Calculated properties

Crystal & Space group & Theory & Mean distance between the silicon site and the 4 closest atoms [Å] \\
\hline
lanthanum disilicate (La$_{2}$Si$_{2}$O$_{7}$) & C2/m & DFT-r2SCAN & 1.635 \\